Simulation summary

## monoclinic NbHf2Te6 (C2/m), 2D form, number of layers: 2
r2SCAN+D3(BJ) results
cleavage energy: 0.38 J/m²